amorphous phase of GeS₂, reaction Ge-S + HF → Ge-F + H-S of one molecule with one Ge-S bond, at the bond site of the lowest-energy saddle point identified
functional: r2SCAN+rVV10
remark: barely checked against measurements; a learned potential made the glass; probably about 0.2 eV too low, to judge by coupled cluster on molecules; the molecule may have easier ways to react; a higher saddle may lie on the way
ETS − E(lowest state of the molecule beside the bond): 0.18 eV

methyl-functionalized amorphous SiO₂ (model of SiOCH) with 2.8 Si-CH₃/nm² and 1.4 OH/nm², bis(diethylamino)silane adsorbed on a full inhibitor layer of (dimethylamino)trimethylsilane (bound by SiMe3(NMe2) + H* → SiC3H9* + C2H7N; 0.7 per nm²), 1.45 nm² supercell
functional: ωB97M-V//r2SCAN+rVV10
remark: not checked against measurements; one patch of a glass that a learned potential made; the slab may have a lower form
adsorption energy for molecular (undissociated) adsorption, negative if favourable: -0.86 eV

wurtzite Al₀.₆₇Sc₀.₃₃N(0001) film sandwiched between two Al(111) electrodes under short-circuit boundary conditions, 12 cation layers, cation-ordered alloy with the minority species in zigzag chains, face-centered cubic Al strained into lattice match with the film, sharp-interface monodomain model, layers indexed from the interface at the tail of P
functional: r2SCAN+rVV10
remark: not checked against measurements; an electrode reconstructed
layer-projected DOS at the Fermi energy, cation layer 7: 5.4e-06 per eV per cation
layer-projected DOS at the Fermi energy, cation layer 8: 2.9e-05 per eV per cation
layer-projected DOS at the Fermi energy, cation layer 9: 0.00019 per eV per cation
layer-projected DOS at the Fermi energy, cation layer 10: 0.0012 per eV per cation
layer-projected DOS at the Fermi energy, cation layer 11: 0.0082 per eV per cation
layer-projected DOS at the Fermi energy, cation layer 12: 0.067 per eV per cation

bare CaO(100) surface, reaction Ca* + Hacac(g) → Ca(acac)* + H* (on O) at a top Ca atom (originally bonded to 5 O), 1.37 nm² surface cell
functional: RPBE//r2SCAN+rVV10
remark: not checked against measurements
reaction energy of the ligand uptake step: -1.01 eV

monolayer PtSe₂ sliding on monolayer SnS₂ from the antiparallel AbC AcB to the antiparallel AbC BaC configuration, sites labeled bottom to top, uppercase for anions and lowercase for cations, strained to the same lattice parameter
functional: rev-vdW-DF2
remark: not checked against measurements; sensitive to the choice of valence shells
interlayer binding energy (in AbC AcB stacking): 18.63 meV/Å²
sliding barrier (out of AbC AcB stacking): 25.11 meV per unit cell
sliding barrier per area (out of AbC AcB stacking): 2.124 meV/Å²
sliding barrier (out of AbC BaC stacking): 12.98 meV per unit cell
peak interlayer shear stress (out of AbC AcB stacking): 433 MPa

bare TiN(100) surface, reaction MoO2Cl2 → MoO2Cl* + Cl* at a full inhibitor layer of pivalic acid (bound by tBuCOOH → C5H9O2* + ½ H2; 3.9 per nm²), 1.78 nm² supercell
functional: r2SCAN+rVV10
remark: not checked against measurements; its electronic state is in doubt; the adsorbed precursor is ionized, so this holds only at about one per cell; the reference layer relaxed to a lower form
activation barrier from the adsorbed state: 1.78 eV

an isolated pair of neutral B and Fe atoms, lowest electronic state found, relative to the separate atoms
functional: scalar-relativistic LDA
remark: not checked against measurements
interaction potential at an internuclear distance of 1.4 Å: -3.278 eV
interaction potential at an internuclear distance of 1.5 Å: -4.089 eV

gas-phase dissociative ionization e⁻ + GeMe3(OtBu) → GeMe2(OtBu)⁺ + CH3 + 2 e⁻
functional: r2SCAN-D4//ωB97X-D3(BJ)
remark: not checked against measurements
0 K thermochemical threshold energy: 9.26 eV

Si at the Σ11 (113)[1-10] symmetric tilt grain boundary in fcc Rh, substituting for Rh, 2.78 solute atoms per nm²
functional: r2SCAN
closest Si-Rh approach: 2.42 Å
net atomic charge of the Si solute from Bader analysis: 0.76 e
extra boundary-normal displacement of the grains compared with the clean boundary (positive = expansion): -0.04 Å

the gas-phase dissociative ionization e⁻ + InMe2(OH) → InMe2⁺ + OH + 2 e⁻
functional: B2GP-PLYP-D3(BJ)//ωB97X-D3(BJ)
remark: not checked against measurements
0 K thermochemical threshold energy: 9.76 eV

amorphous SiOₓ with x = 1.75 (modelled as Si40O70), reaction Si-O + HF → Si-F + H-O of one molecule with one Si-O bond, at one 1.63 Å bond picked as typical, with the attacked Si bonded to 3 O and 1 Si, and the leaving O to 2 Si at an angle of 147° to the bond
functional: r2SCAN+rVV10
remark: the glass is a bond-switching model
ZPE correction to the energy of the reactant complex (relative to the isolated molecule and pristine glass): 0.07 eV

hydroxylated α-Al₂O₃(0001) (15.3 bridging OH/nm²), Al atom (bonded to F and 2 C, and to O of the surface) of intact adsorbed AlMe2F, adsorbate coverage of 0.73 per nm²
functional: PBEsol ΔSCF on r2SCAN+rVV10 geometries
remark: its lab check passed, but had no case like this; its calibration, in a metal, may not carry over
aluminum 2p3/2 ionisation energy referred to the adsorbate-free surface's vacuum level after calibration against a single measured line: 77.59 eV